Calculated properties

The band of the Si-H stretch of SiH bonded to two N and O (one mode per cell) at the reacting site after the step O-SiMe3* + SiH(NMe2)3 → O-SiH(NMe2)2* + SiMe3(NMe2) (earlier: SiMe3(NMe2) binds at O-H and loses NMe2 as HNMe2) on α-cristobalite SiO2(101) with 4.9 single silanols per nm² (1.6 nm² cell) was studied in DFT-PBEsol (remark: not checked against measurements; the product may have lower forms), where its infrared band strength per cell for out-of-plane polarisation equals 210 km/mol.

An O atom (bonded to 1 C at 1.41 Å and 1 Si at 1.64 Å with an angle of 133°; bonded to the added C; 0.3 Å into the amorphous SiO2 from the interface) at C on Si's site (charge 0; 0.9 Å into the 4H-SiC from the interface) in a stack of SiO2 (nitrided) on SiC (4H polytype, (11-20) plane) was studied in HSE06 ΔSCF (remark: atoms' shifts narrowly missed their lab check; one small model of the interface), where its ΔBE (O 1s, same atom, with defect minus without) equals 0.19 eV.

The 10 O atoms (those within 4 Å of the defect) at an O vacancy (charge +2; the missing O was bonded to 2 Ga and 2 Zn; nearest metals Ga at 2.1 Å, Zn at 2.2 Å, Zn at 2.4 Å, Ga at 2.4 Å and Zn at 3.2 Å) in amorphous In-Ga-Zn oxide (In:Ga:Zn = 2:1:3) was studied in DFT-r2SCAN (remark: not checked against measurements; a learned potential made the glass; without the cell's charged background, about 0.2 eV higher per unit of positive charge), where its average initial-state O 1s BE shift vs. the same atoms in the defect-free cell equals 0.32 eV.

A Ga atom (bonded to 4 O; 3.16 Å from the defect) at an O vacancy holding two H (charge 0; as two H on metals; the missing O was bonded to 4 In; nearest metals In at 2.1 Å, In at 2.2 Å, In at 2.3 Å, In at 2.4 Å and Ga at 3.2 Å) in amorphous 4:1:1 indium-gallium-zinc oxide was studied in DFT-r2SCAN (remark: such values missed their lab check; a learned potential made the glass), where its nuclear quadrupole coupling constant C_Q of ⁷¹Ga equals 7.0 MHz and its EFG asymmetry parameter η equals 0.23.

Within r²SCAN+rVV10 with HSE06 band edges, Pb incorporated on the Cd sublattice (Pb_Cd) in wurtzite CdSe (with the pure elements as reservoirs) (remark: not checked against measurements) is found to have a formation energy ΔE_f with the Fermi level at the center of the bandgap of 0.99 eV and a most stable charge state with the Fermi level at midgap of 0.00 e.

A Ga atom (bonded to 4 O; to 5 O without the defect; 2.56 Å from the defect) at an O vacancy (charge +2; the missing O was bonded to 3 Ga; nearest metals Ga at 2.2 Å, Ga at 2.6 Å, Ga at 2.9 Å, Ga at 3.1 Å and Ga at 3.1 Å) in amorphous In-Ga oxide (In:Ga = 1:5) was studied in DFT-r2SCAN (remark: such values missed their lab check; a learned potential made the glass), where its nuclear quadrupole coupling constant C_Q of ⁷¹Ga equals -19.9 MHz and its EFG asymmetry parameter η equals 0.74.

Within a mean-field microkinetic model on RPBE//rev-vdW-DF2 (worse than guessing on published processes), plasma-free ALD of W metal on W(110) by successive pulses of WBr5, HI and H2 (doses: 10 Pa for 2 s then 100 Pa for 10 s then 100 Pa for 10 s, with 5 s purges) (remark: this model missed its lab check; depends on steps whose barriers are unknown; near this end, etching may be this functional's error) is found to have an upper temperature limit of the ALD window (scanned from 50 to 400 °C) of 375 °C.

F diffusion into the Sc-terminated ScSi(010) surface (axes c < a < b, the most weakly bound atom of an adsorbed layer of 10.3 F atoms/nm² (6 per cell), with the others left on the surface, from its most stable site on the surface to that up to 2.15 Å deep) was studied in r²SCAN+rVV10 + harmonic transition-state theory on rescaled rev-vdW-DF2 geometries and vibrations (remark: not checked against measurements; rough, as the saddle is mainly a motion of other atoms; the saddle leads to a state with another adatom moved), where its rate constant at 200 °C expressed as log₁₀(k/s⁻¹) equals -2.5, its rate constant at 300 °C expressed as log₁₀(k/s⁻¹) equals 0.2 and its rate constant at 400 °C expressed as log₁₀(k/s⁻¹) equals 2.0.